Computed values

ordered W0.5Mo0.5O3 (Pmc2_1)
functional: LAK
remark: doubtful: it includes the strain energy of another functional's geometry
enthalpy of formation: -2.25 eV/atom

CoFeW4B4 (C2/m)
functional: GGA-PBE
enthalpy of formation: -0.44 eV/atom